Calculated properties

| formula | symmetry | case | functional | remark | result |
|---|---|---|---|---|---|
| luzonite Ga3AlAs4 | P-43m | Pb on Ga's site, an ordered alloy | DD-RSH-CAM | spin-orbit coupling matters here, and is left out; this method missed its lab check | donor level (+1/0) above Ev 1.43 eV; donor level (+1/0) below Ec 0.46 eV; acceptor level (0/−1) above Ev 1.71 eV; acceptor level (0/−1) below Ec 0.18 eV |
| α-Al2O3 | R-3c, No. 167 | defect pair of a F-for-O substitution and a Ca-for-Al substitution, lowest-energy configuration for each charge state | DFT-r2SCAN | not checked against measurements | donor level (+1/0) above Ev 0.09 eV; pressure coefficient of the (+1/0) transition level relative to the valence band maximum -4 meV/GPa; pressure coefficient of EC − ε(+1/0) 53 meV/GPa |
| zinc-blende GaSb | - | O-for-Sb substitution, spin state with total moment 0 μB for defect charge +1 and 1 μB for defect charge 0 | DFT-r2SCAN | one charge is never the lowest (negative U); this method missed its lab check | donor level (+1/0) above Ev 0.28 eV; donor level (+1/0) below Ec 0.14 eV |
| P substituting for N in an isolated β-ZrNCl monolayer | - | - | dielectric-dependent range-separated hybrid r²SCAN | one charge is never the lowest in HSE06 (negative U); such values missed their lab check | double donor level (+2/+1) above Ev 2.35 eV; double donor level (+2/+1) below Ec 1.53 eV; Fermi-level position of the +2/+1 charge-state transition, with the vacuum level as zero -5.62 eV; donor level (+1/0) above Ev 1.34 eV; donor level (+1/0) below Ec 2.54 eV; Fermi-level position of the +1/0 charge-state transition, with the vacuum level as zero -6.63 eV |
| 3C-SiC | F-43m | interstitial N, net spin 1 μB at charge +2 and 0 μB at charge +1 | DD-r²SCAN | the spin is unsure; a lower electronic state was found | double donor level (+2/+1) above Ev 0.56 eV; double donor level (+2/+1) below Ec 2.04 eV |
| cubic SeZn | - | missing Zn atom, spin state with total moment 1 μB for defect charge +1 and 0 μB for defect charge 0 | DFT-HSE06 | the same atoms are lower as another defect | donor level (+1/0) above Ev 0.07 eV; donor level (+1/0) below Ec 2.36 eV |
| ordered In0.25Al0.75P | P-43m, No. 215 | Nb-for-Al substitution, chemically ordered alloy | DFT-HSE06 | less sure for a partly filled d or f shell; the host's gap may be too narrow | donor level (+1/0) above Ev 1.02 eV; donor level (+1/0) below Ec 1.38 eV |
| ordered In0.125Al0.875N | Cm, No. 8 | Mn interstitial, chemically ordered alloy | r²SCAN with HSE06 band edges | a lower state may be missing; less sure for a partly filled d or f shell; an unsure finite-size correction; the host's gap may be too narrow | triple donor level (+3/+2) above Ev 0.69 eV; triple donor level (+3/+2) below Ec 3.84 eV |
| rutile GeO2 | P42/mnm | Tc on Ge's site, net spin 3 μB at charge 0 and 2 μB at charge -1 | DFT-r2SCAN | one charge would lose its carrier to a band; this method missed its lab check | acceptor level (0/−1) above Ev 2.80 eV; acceptor level (0/−1) below Ec -0.29 eV |
| ordered Ga0.5Al0.5Sb | P-4m2, No. 115 | Mg-for-Ga substitution, chemically ordered alloy | r²SCAN+rVV10 with HSE06 band edges + a hydrogenic model with r²SCAN's band mass | spin-orbit coupling matters here, and is left out; this method missed its lab check | acceptor level (0/−1) above Ev 0.02 eV; acceptor level (0/−1) below Ec 1.07 eV |
| tetragonal O2Zr | - | Ni-for-Zr substitution | DFT-HSE06 | less sure for a partly filled d or f shell; the host's gap may be too narrow; this method missed its lab check | transition level (+3/+1) above Ev 1.56 eV; transition level (+3/+1) below Ec 4.14 eV; transition level (+1/−1) above Ev 1.63 eV; transition level (+1/−1) below Ec 4.08 eV |
| CaF2 | Fm-3m, No. 225 | Br-for-F substitution | r²SCAN with HSE06 band edges | a charge may not be stable; the host's gap may be too narrow | donor level (+1/0) above Ev 2.21 eV; donor level (+1/0) below Ec 7.24 eV |
| diamond cubic Si | - | defect pair of a substitutional Sb dopant and a substitutional Au dopant, lowest-energy configuration for each charge state | DD-r²SCAN | the spin is unsure | donor level (+1/0) above Ev 0.30 eV; pressure coefficient of the (+1/0) transition level relative to the valence band maximum -4 meV/GPa; pressure coefficient of EC − ε(+1/0) -13 meV/GPa |
| MgAl2O4 spinel | Fd-3m | vanadium (V, which isn't a vacancy) on Mg's site | G0W0 from r²SCAN + r²SCAN relaxation energies | less sure for a partly filled d or f shell; an unsure finite-size correction; the host's gap may be too narrow; not converged with the cell's size; not checked against measurements | triple donor level (+3/+2) above Ev 2.22 eV |
| wurtzite BeO | - | defect pair of a B-for-Be substitution and a B-for-Be substitution, lowest-energy configuration for each charge state | DFT-r2SCAN | not checked against measurements | acceptor level (0/−1) above Ev 6.65 eV; pressure coefficient of the (0/-1) transition level relative to the valence band maximum 36 meV/GPa; pressure coefficient of EC − ε(0/-1) 13 meV/GPa |
| isolated Si adatom on an unsupported InSe monolayer | - | - | r²SCAN+rVV10 | such values missed their lab check | double donor level (+2/+1) above Ev 0.23 eV; double donor level (+2/+1) below Ec 1.84 eV; Fermi-level position of the +2/+1 charge-state transition, with the vacuum level as zero -6.04 eV |
| In atom dissolved interstitially in amorphous Ga2O3 | - | energetically preferred site of each cell, arithmetic mean over cells | PBEsol on r²SCAN geometries | not checked against measurements; a learned potential made the glass; charge or spin leaves the guest in some cells; a charge between them is left out, as it didn't stay on the guest | transition level (+3/+1) above Ev 1.31 eV |
| bixbyite In2O3 | Ia-3, No. 206 | defect pair of a Zr-for-In substitution and a Zn-for-In substitution, lowest-energy configuration for each charge state | HSEsol | its two charges lie on unlike sites or axes; not checked against measurements | donor level (+1/0) above Ev 0.41 eV; pressure coefficient of the (+1/0) transition level relative to the valence band maximum -8 meV/GPa; pressure coefficient of EC − ε(+1/0) 43 meV/GPa |
| ordered In0.75Al0.25As | P-43m, No. 215 | Li-for-Al substitution, chemically ordered alloy | DFT-HSE06 | spin-orbit coupling matters here, and is left out; not converged with the cell's size | double acceptor level (−1/−2) above Ev 0.18 eV; double acceptor level (−1/−2) below Ec 0.86 eV |
| wurtzite AlN | P63mc | Ir on Al's site, net spin 3 μB at charge -1 and 2 μB at charge -2 | HISS | this method missed its lab check | double acceptor level (−1/−2) above Ev 4.95 eV; double acceptor level (−1/−2) below Ec 1.67 eV |
| ordered Hf0.5Zr0.5O2 | Pc, No. 7 | C-for-O substitution, O site, 2 Hf + 2 Zr neighbours at a mean 2.19 Å, net moment 0 μB at charge +4 and 1 μB at charge +3, metastable form at charge +4 | HISS | it has rearranged away from the named sites; this method missed its lab check | transition level (+4/+3) above Ev 3.00 eV; transition level (+4/+3) below Ec 3.49 eV |
| Fe_i in CDO (SiCOH), CH3/Si = 2/3 | - | energetically preferred site of each cell, arithmetic mean over cells | DD-PBE0 on r²SCAN geometries | not checked against measurements; the glass is a bond-switching model | double donor level (+2/+1) above Ev 5.03 eV; donor level (+1/0) above Ev 5.70 eV; acceptor level (0/−1) above Ev 8.22 eV |
| cubic La2O3 | Ia-3, No. 206 | Ta interstitial | DFT-HSE06 | a lower state may be missing; spin-orbit coupling matters here, and is left out; less sure for a partly filled d or f shell; r2SCAN misplaces the host's 4f levels; a charge may not be stable; the host's gap may be too narrow; this method missed its lab check | transition level (+4/+3) above Ev 3.43 eV; transition level (+4/+3) below Ec 1.51 eV; triple donor level (+3/+2) above Ev 3.46 eV; triple donor level (+3/+2) below Ec 1.48 eV; double donor level (+2/+1) above Ev 4.19 eV; double donor level (+2/+1) below Ec 0.76 eV |
| monoclinic Ga2O3 | - | defect pair of a missing Ga atom and a F-for-O substitution, Ga site with 4 O neighbours at a mean 1.84 Å and O site with 3 Ga neighbours at a mean 1.91 Å, magnetic moment 1 μ_B at q = -1 and 0 μ_B at q = -2, metastable configuration at q = -2 | DFT-r2SCAN | this method missed its lab check | double acceptor level (−1/−2) above Ev 1.38 eV; double acceptor level (−1/−2) below Ec 1.65 eV |